| Compound | Space group | System | Theory | Remark | Result | measured |
|---|---|---|---|---|---|---|
| (10$\bar{1}$2)-oriented LiNiSn surface | P6$_3$/mmc, No. 194 | - | RPBE | - | H adsorption energy (RPBE) -0.19 eV | - |
| Ag2BeGa2O5 | R3m | - | DFT-r2SCAN | - | calculated density 6.75 g/cm^3; energy above the convex hull of competing phases 34 meV atom⁻¹; cohesive energy 4.62 eV per atom | - |
| LiCa$_3$YMg$_3$S$_8$ | R$\bar{3}$m, No. 166 | - | DFT-r2SCAN | - | calculated density 2.79 g/cm^3; energy above the convex hull of competing phases 25 meV atom⁻¹; cohesive energy 4.60 eV per atom | - |
| (001)-oriented Ruddlesden–Popper Ba$_3$Sn$_2$O$_7$ surface | - | - | the study of adsorption in HSE06+D4 (starting from r2SCAN's structures) | at this coverage | energy of adsorption of hydrogen from D4-corrected HSE06 0.82 eV | - |
| (001)-oriented K$_3$VSe$_4$ surface | Pnma, No. 62 | slab: large | the study of adsorption in HSE06 (starting from r2SCAN+rVV10's structures) | - | energy of hydrogen adsorption with the Heyd–Scuseria–Ernzerhof (HSE06) functional 0.01 eV | - |
| Zr$_6$ReZn$_5$ | Cmmm, No. 65 | - | DFT-r2SCAN | - | volume per atom 18 Å^3/atom | - |
| Ga(SO$_4$)F | C2/c, No. 15 | - | r2SCAN+rVV10 | - | energy of the next band above the CBM at the same k-point, relative to the CBM 2.08 eV; smallest energy separation to the next band among states near the valence band maximum 0.17 eV; lowest hole effective mass in any crystal direction 2.00 m₀; hole effective mass in the heaviest direction 9.49 m₀; magnitude of the exchange splitting of the valence band edge 0.00 eV; vertical energy spacing from the valence band edge to the next band below 0.31 eV | - |
| ζ-vanadium pentoxide | C2/m, No. 12 | - | DFT-r2SCAN | - | calculated density 3.46 g/cm^3; energy above the convex hull of competing phases 35 meV atom⁻¹; cohesive energy 5.81 eV per atom | V2O5 (Pmmn): density 3.35 g/cm³ (298 K), cohesive energy 5.6292 eV per atom (0 K) |
| PtGaGeSe6 | Cm | - | r2SCAN+D4 | - | calculated density 7.02 g/cm^3; energy above the convex hull of competing phases 107 meV atom⁻¹; D(E$_F$) 0.47 per eV per atom | - |
| Cu16PtSi7O24 | Pm | - | B3LYP | the magnetic order is undecided | largest site-resolved magnetic moment 0.44 μ_B; net magnetization 0.03 T | - |
| ordered Cs$_{0.5}$Rb$_{0.5}$AlTe$_2$ | C2/c, No. 15 | - | r2SCAN+rVV10 | - | rigidity modulus 9 GPa; tensile modulus 24 GPa | - |
| Ca2FeAlO6 | P21/c | - | DFT-r2SCAN | - | calculated min. direct gap 1.25 eV | - |